DFT results

r²SCAN+rVV10 gives Th3Pd5-type Er3Si5 a density of 7.11 g/cm³, an energy above competing phases of 8 meV/atom and a states at Fermi level of 0.30 per eV per atom.
a model fitted to full electron-phonon transport (PBEsol, on bands fitted to HSE06's, with spin-orbit coupling) predicts that LiAl3SiAs2 (P3m1) (carriers: holes) has a best power factor with holes, as a mean over directions, by a model fitted to full matrix elements of 13 μW/(cm K²).